We ran GGA-PBE on a magnesium atom occupying a copper lattice site in monoclinic copper gallium sulfide [Cm] (biaxial ε∥ = -1% on (10-10), 11.1% Mg) and found that its lattice constant a is 6.752 angstrom, its b-axis length is 3.762 angstrom, its unit-cell parameter c is 6.166 angstrom, its mean dopant-site bond length (CN = 4) is 2.433 angstrom and its change in average atomic volume is 1.661 %.